Calculated properties

an O vacancy holding one H in amorphous In-Zn oxide (In:Zn = 1:3) (average, 10 sites, each with 1 In + 3 Zn around it) was studied in HSE06 (remark: a learned potential made the glass; not checked against measurements; the RPA puts such levels lower in energy; some of its traps are shallow in r2SCAN, and may ionise in a larger cell), where its transition level below conduction band (+1/-1, after any downhill hop at each charge) equals -1.04 eV. V2GaC MAX phase was studied in r²SCAN (remark: not checked against measurements), where its Fermi surface area summed over both spins equals 25.9 Å⁻², its mean Fermi velocity equals 3.83 ×10⁵ m/s and its density of states at the Fermi level equals 0.590 states/(eV atom). Within optB88-vdW//rev-vdW-DF2, the reaction SiN(CH3)2* + H* → HN(CH3)2* + Si* on Ni-terminated δ-Ni2Si(100) (axes b < a < c) (remark: not checked against measurements; the surface itself rearranges) is found to have a reaction energy (each species adsorbed separately) of -0.27 eV. Diffusion of the C_{O}-V_{O} complex in o-HfO2 [Pca2_1] (path: the lowest for long-range travel along one line, charge -2) was studied in r²SCAN (remark: a rival form or path lies close; not checked against measurements), where its migration volume (positive if pressure raises the barrier) equals 2.6 Å³, its slope of the migration barrier with tensile biaxial strain in the (001) plane equals -241 meV/% and its slope of the migration barrier with tensile strain under uniaxial stress along [100] equals -59 meV/%.